| crystal | case | method | remark | segregation energy, E_seg = E(segregated) − E(most stable site in bulk Ru) [eV] |
|---|---|---|---|---|
| H interstitial solute at the 70° (10 -6 -4 1)/(8 -6 -2 -9) asymmetric GB in hcp-Ru | site ranked 2 of 112 from the most stable by a learned potential, 0.99 solute atoms per nm² | DFT-r2SCAN | not checked against measurements | -0.32 |